Compound & Symmetry & System & Theory & Calculated energy gap [eV] \\
\hline
strontium nitride hydride (Sr$_{2}$NH) & P$\bar{3}$m1, No. 164 & - & WC+SOC & 1.7 \\
Be1 Te4 Zn3 & P$\bar{4}$3m, No. 215 & -1.5% biaxial strain in the (001) plane & HSE & 2.7 \\